InAlAsSb (Pmm2, #25) / SevenNet-0+D3(BJ) (machine-learned potential) / V/N: 28.6 Å³ per atom
LuBiAl2O6 (R3), +1.2% biaxial strain in the (0001) plane / PBE / unit-cell parameter a: 5.406 angstrom / unit-cell parameter c: 13.11 angstrom / theoretical density: 8.015 g/cm^3 / mean NN distance: 2.001 angstrom / minimum distance from Al to its nearest neighbors: 1.903 angstrom / longest Al–neighbour distance in the first coordination sphere: 1.999 angstrom
MoWN<sub>2</sub> (P-6m2, #187), P-6m2 site ordering, fraction of unlike pairs = 25% / SevenNet-l3i5 (machine-learned potential) / energy per atom referenced to the P-6m2-ordered phase with 8% unlike pairs: 14.27 meV per atom
LiAlPtSn (F-43m, #216) / PBEsol / ΔH<sub>f</sub>: -0.56 eV atom⁻¹
NaLiFe<sub>2</sub>F<sub>6</sub> (Amm2, #38), uniaxial strain ∥ [001]: +2% / PET-OMat-S (machine-learned potential) (remark: doubtful: it relaxed to a cell whose proportions differ from the given one's by over 8%) / V/N: 11.9 Å³ per atom
BaSrTi<sub>2</sub>O<sub>6</sub> (BST 50/50) (Pm, #6), biaxially strained by -0.8% in the (100) plane / PBEsol (remark: doubtful) / harmonic mean of the directional hole effective masses: 1.138 m₀
RuPt2Ni (P4/mmm), -3.6% uniaxial strain along [110] / PBE / density of states within about 0.2 eV of the Fermi energy: 1.567 states/eV per atom / strain-induced change in total energy: 24.02 meV per atom / uniaxial tensile stress (negative in compression): -16.07 GPa
P<sub>2</sub>S<sub>3</sub> (diphosphorus trisulfide) (C2/m, #12) / PBE+D3(BJ) / unit-cell parameter a: 12.61 angstrom / length of lattice vector b: 3.372 angstrom / unit-cell parameter c: 8.784 angstrom / theoretical density: 2.814 g/cm^3 / mean NN distance: 2.187 angstrom / conventional unit-cell parameter β: 92.56 deg